Calculated properties

Calculations on an O atom (bonded to 1 In and 2 Zn; 2.84 Å from the defect) at an O vacancy holding two H (charge +2; as one H on metal and a hydroxyl; the missing O was bonded to 1 Ga and 2 Zn; nearest metals Ga at 1.8 Å, Zn at 2.5 Å, Zn at 2.8 Å, In at 3.1 Å and Ga at 3.7 Å) in amorphous InGaZnO4 of low density (4.75 g/cm³) with LAK on r²SCAN geometries (remark: such values missed their lab check; a learned potential made the glass) yield a quadrupole coupling C_Q of ¹⁷O of 4.65 MHz.